Calculations on Pd5SnTe [P4/mmm] with r2SCAN meta-GGA yield a 5s orbital population per Te atom (occupied states) of 1.7, a band center ε_5s − EF of occupied Te states of -13.01 eV, a 5p orbital population per Te atom (occupied states) of 4.1 and a band center ε_5p − EF of occupied Te states of -5.00 eV. Calculations on ReGaSi [P4/nmm] with r2SCAN meta-GGA yield a 5d orbital population per Re atom (occupied states) of 6.3, a barycentre of the filled part of the Re 5d band referenced to the valence band edge Ev of -3.06 eV, a 4s orbital population per Ga atom (occupied states) of 1.0, a barycentre of the filled part of the Ga 4s band referenced to the valence band edge Ev of -7.15 eV, a 4p orbital population per Ga atom (occupied states) of 2.1 and a barycentre of the filled part of the Ga 4p band referenced to the valence band edge Ev of -4.84 eV. With r2SCAN meta-GGA, we obtain for Pt2Ga2Bi [I4/mmm] a 5d orbital population per Pt atom (occupied states) of 9.0, a band center ε_5d − EF of occupied Pt states of -3.74 eV, a 4s orbital population per Ga atom (occupied states) of 1.1, a band center ε_4s − EF of occupied Ga states of -7.44 eV, a 4p orbital population per Ga atom (occupied states) of 2.0 and a 6s orbital population per Bi atom (occupied states) of 1.9. Calculations on AmHP4O12 [P-1] with r2SCAN meta-GGA yield a 6d orbital population per Am atom (occupied states) of 1.1, a barycentre of the filled part of the Am 6d band referenced to the valence band edge Ev of -5.58 eV, a 5f orbital population per Am atom (occupied states) of 6.2, a barycentre of the filled part of the Am 5f band referenced to the valence band edge Ev of -0.48 eV, a 1s orbital population per H atom (occupied states) of 0.3 and a barycentre of the filled part of the H 1s band referenced to the valence band edge Ev of -9.68 eV. With r²SCAN+rVV10, we obtain for Rb2CrSe2 [Ibam] a 4p orbital population per Rb atom (occupied states) of 6.0, a barycentre of the filled part of the Rb 4p band referenced to the valence band edge Ev of -11.83 eV, a 3d orbital population per Cr atom (occupied states) of 4.8, a barycentre of the filled part of the Cr 3d band referenced to the valence band edge Ev of -1.46 eV, a 4p orbital population per Se atom (occupied states) of 5.1 and a barycentre of the filled part of the Se 4p band referenced to the valence band edge Ev of -2.57 eV. Calculations on La7VO7Se5 [Cmcm] with r2SCAN meta-GGA yield a 5d orbital population per La atom (occupied states) of 1.3, a barycentre of the filled part of the La 5d band referenced to the valence band edge Ev of -3.52 eV, a 4f orbital population per La atom (occupied states) of 0.2, a barycentre of the filled part of the La 4f band referenced to the valence band edge Ev of -2.70 eV, a 3d orbital population per V atom (occupied states) of 3.3 and a barycentre of the filled part of the V 3d band referenced to the valence band edge Ev of -1.94 eV. With r²SCAN+rVV10, we obtain for Cs2Cd2Te2S [C2/m] a 5p orbital population per Te atom (occupied states) of 5.1, a barycentre of the filled part of the Te 5p band referenced to the valence band edge Ev of -1.47 eV, a 3p orbital population per S atom (occupied states) of 5.4 and a barycentre of the filled part of the S 3p band referenced to the valence band edge Ev of -1.15 eV. Calculations on Hf3Zr3FeAl2 [P-62m] with r2SCAN meta-GGA yield a 5d orbital population per Hf atom (occupied states) of 3.0, a band center ε_5d − EF of occupied Hf states of -1.59 eV, a 4d orbital population per Zr atom (occupied states) of 3.1, a band center ε_4d − EF of occupied Zr states of -1.40 eV, a 3d orbital population per Fe atom (occupied states) of 6.9 and a band center ε_3d − EF of occupied Fe states of -1.92 eV. With r²SCAN+rVV10, we obtain for C14H11LiO4 [P-1] a 1s orbital population per H atom (occupied states) of 0.7, a barycentre of the filled part of the H 1s band referenced to the valence band edge Ev of -5.28 eV, a 2p orbital population per C atom (occupied states) of 2.7, a barycentre of the filled part of the C 2p band referenced to the valence band edge Ev of -4.14 eV, a 2p orbital population per O atom (occupied states) of 4.8 and a barycentre of the filled part of the O 2p band referenced to the valence band edge Ev of -3.21 eV. Calculations on LaSc2Pd4Zn [R-3m] with r2SCAN meta-GGA yield a 5d orbital population per La atom (occupied states) of 2.0, a band center ε_5d − EF of occupied La states of -1.96 eV, a 4f orbital population per La atom (occupied states) of 0.1, a band center ε_4f − EF of occupied La states of -1.85 eV, a 3d orbital population per Sc atom (occupied states) of 1.7 and a band center ε_3d − EF of occupied Sc states of -2.58 eV. Calculations on YNiRhGa2 [P4/nmm] with r2SCAN meta-GGA yield a 4s orbital population per Ga atom (occupied states) of 1.2, a band center ε_4s − EF of occupied Ga states of -6.85 eV, a 4p orbital population per Ga atom (occupied states) of 2.3 and a band center ε_4p − EF of occupied Ga states of -2.98 eV. With r2SCAN meta-GGA, we obtain for BaRh2Ge2 [P21/c] a 4p orbital population per Ge atom (occupied states) of 2.9 and a band center ε_4p − EF of occupied Ge states of -3.23 eV. With r2SCAN meta-GGA, we obtain for La4SnGeO [Cmcm] a 5p orbital population per Sn atom (occupied states) of 3.1, a band center ε_5p − EF of occupied Sn states of -1.59 eV, a 4s orbital population per Ge atom (occupied states) of 1.4, a band center ε_4s − EF of occupied Ge states of -7.74 eV, a 4p orbital population per Ge atom (occupied states) of 3.1 and a band center ε_4p − EF of occupied Ge states of -1.57 eV. Calculations on Au4InBiSb2 [I4/mmm] with r2SCAN meta-GGA yield a 5d orbital population per Au atom (occupied states) of 9.6, a band center ε_5d − EF of occupied Au states of -4.72 eV, a 5s orbital population per In atom (occupied states) of 1.6, a band center ε_5s − EF of occupied In states of -5.05 eV, a 5p orbital population per In atom (occupied states) of 1.9 and a band center ε_5p − EF of occupied In states of -3.72 eV. With r2SCAN meta-GGA, we obtain for K3(S2O7)(HSO4) [P21/c] a 3p orbital population per K atom (occupied states) of 6.0, a barycentre of the filled part of the K 3p band referenced to the valence band edge Ev of -10.78 eV, a 1s orbital population per H atom (occupied states) of 0.4, a barycentre of the filled part of the H 1s band referenced to the valence band edge Ev of -8.46 eV, a 3p orbital population per S atom (occupied states) of 1.3 and a barycentre of the filled part of the S 3p band referenced to the valence band edge Ev of -6.12 eV. With r2SCAN meta-GGA, we obtain for FeMo6Se8 [P1] a 3d orbital population per Fe atom (occupied states) of 6.4, a barycentre of the filled part of the Fe 3d band referenced to the valence band edge Ev of -3.72 eV, a 4d orbital population per Mo atom (occupied states) of 5.2, a barycentre of the filled part of the Mo 4d band referenced to the valence band edge Ev of -2.51 eV, a 4p orbital population per Se atom (occupied states) of 4.4 and a barycentre of the filled part of the Se 4p band referenced to the valence band edge Ev of -3.44 eV. With r2SCAN meta-GGA, we obtain for Au4InSnBi2 [Imma] a 5d orbital population per Au atom (occupied states) of 9.6, a band center ε_5d − EF of occupied Au states of -4.71 eV, a 5s orbital population per In atom (occupied states) of 1.5, a band center ε_5s − EF of occupied In states of -5.23 eV, a 5p orbital population per In atom (occupied states) of 2.0 and a band center ε_5p − EF of occupied In states of -3.51 eV. With r2SCAN meta-GGA, we obtain for AgPdO3 [Cmmm] a 4d orbital population per Ag atom (occupied states) of 9.4, a band center ε_4d − EF of occupied Ag states of -3.79 eV, a 4d orbital population per Pd atom (occupied states) of 7.9, a band center ε_4d − EF of occupied Pd states of -4.39 eV, a 2p orbital population per O atom (occupied states) of 4.8 and a band center ε_2p − EF of occupied O states of -4.14 eV. Calculations on Sc2CrIr5B2 [P4/mbm] with r2SCAN meta-GGA yield a 3d orbital population per Sc atom (occupied states) of 1.8, a band center ε_3d − EF of occupied Sc states of -3.28 eV, a 3d orbital population per Cr atom (occupied states) of 4.9, a band center ε_3d − EF of occupied Cr states of -2.36 eV, a 5d orbital population per Ir atom (occupied states) of 7.9 and a band center ε_5d − EF of occupied Ir states of -3.84 eV. Calculations on Ba3Pt4In2 [C2/m] with r2SCAN meta-GGA yield a 5p orbital population per Ba atom (occupied states) of 5.9, a band center ε_5p − EF of occupied Ba states of -13.60 eV, a 5d orbital population per Pt atom (occupied states) of 9.3, a band center ε_5d − EF of occupied Pt states of -2.79 eV, a 5s orbital population per In atom (occupied states) of 1.5 and a band center ε_5s − EF of occupied In states of -5.51 eV. Calculations on Fe5Cr(PO4)6 [R3] with r²SCAN+U yield a 3d orbital population per Fe atom (occupied states) of 5.6, a barycentre of the filled part of the Fe 3d band referenced to the valence band edge Ev of -6.51 eV, a 3d orbital population per Cr atom (occupied states) of 4.0, a barycentre of the filled part of the Cr 3d band referenced to the valence band edge Ev of -2.21 eV, a 3p orbital population per P atom (occupied states) of 1.0 and a barycentre of the filled part of the P 3p band referenced to the valence band edge Ev of -5.72 eV. With r²SCAN+rVV10, we obtain for mercury(II) sulfide (HgS) [P63/m] a 5d orbital population per Hg atom (occupied states) of 9.9, a barycentre of the filled part of the Hg 5d band referenced to the valence band edge Ev of -6.78 eV, a 3p orbital population per S atom (occupied states) of 5.0 and a barycentre of the filled part of the S 3p band referenced to the valence band edge Ev of -2.86 eV. Calculations on Sc4FeBi [C2/c] with r2SCAN meta-GGA yield a 6p orbital population per Bi atom (occupied states) of 4.0 and a band center ε_6p − EF of occupied Bi states of -3.19 eV. With r2SCAN meta-GGA, we obtain for BiNiSe [P213] a 4p orbital population per Se atom (occupied states) of 4.6 and a band center ε_4p − EF of occupied Se states of -3.95 eV. With r2SCAN meta-GGA, we obtain for Sr3Au2Al3 [Cmcm] a 5d orbital population per Au atom (occupied states) of 9.7, a band center ε_5d − EF of occupied Au states of -5.24 eV, a 3p orbital population per Al atom (occupied states) of 2.7 and a band center ε_3p − EF of occupied Al states of -2.08 eV. Calculations on Na4U3TiN8 [C2] with r2SCAN meta-GGA yield a 2p orbital population per N atom (occupied states) of 3.9 and a barycentre of the filled part of the N 2p band referenced to the valence band edge Ev of -3.03 eV. With r2SCAN meta-GGA, we obtain for HoMoO4Cl [C2/m] a 5d orbital population per Ho atom (occupied states) of 1.2, a barycentre of the filled part of the Ho 5d band referenced to the valence band edge Ev of -3.23 eV, a 4d orbital population per Mo atom (occupied states) of 3.4, a barycentre of the filled part of the Mo 4d band referenced to the valence band edge Ev of -4.66 eV, a 2p orbital population per O atom (occupied states) of 4.7 and a barycentre of the filled part of the O 2p band referenced to the valence band edge Ev of -2.97 eV. With r2SCAN meta-GGA, we obtain for Ca2PtSn3 [Fmmm] a 5d orbital population per Pt atom (occupied states) of 9.3, a band center ε_5d − EF of occupied Pt states of -3.06 eV, a 5s orbital population per Sn atom (occupied states) of 1.5, a band center ε_5s − EF of occupied Sn states of -7.78 eV, a 5p orbital population per Sn atom (occupied states) of 3.2 and a band center ε_5p − EF of occupied Sn states of -2.75 eV. Calculations on BaGaF5 [P212121] with r2SCAN meta-GGA yield a 5p orbital population per Ba atom (occupied states) of 5.9, a barycentre of the filled part of the Ba 5p band referenced to the valence band edge Ev of -8.18 eV, a 4s orbital population per Ga atom (occupied states) of 0.4, a barycentre of the filled part of the Ga 4s band referenced to the valence band edge Ev of -4.77 eV, a 4p orbital population per Ga atom (occupied states) of 0.6 and a barycentre of the filled part of the Ga 4p band referenced to the valence band edge Ev of -2.83 eV. Calculations on La3TiO4Cl5 [Pnma] with r2SCAN meta-GGA yield a 2p orbital population per O atom (occupied states) of 4.8, a barycentre of the filled part of the O 2p band referenced to the valence band edge Ev of -1.80 eV, a 3p orbital population per Cl atom (occupied states) of 5.4 and a barycentre of the filled part of the Cl 3p band referenced to the valence band edge Ev of -1.54 eV. Calculations on Ni4Rh2Zn [C2/m] with r2SCAN meta-GGA yield a 3d orbital population per Ni atom (occupied states) of 8.8, a band center ε_3d − EF of occupied Ni states of -2.16 eV, a 4d orbital population per Rh atom (occupied states) of 8.4, a band center ε_4d − EF of occupied Rh states of -2.99 eV, a 3d orbital population per Zn atom (occupied states) of 10 and a band center ε_3d − EF of occupied Zn states of -7.37 eV. Calculations on Cu2Ge3O8 [C2/m] with r²SCAN+U yield a 2p orbital population per O atom (occupied states) of 5.0 and a barycentre of the filled part of the O 2p band referenced to the valence band edge Ev of -3.12 eV.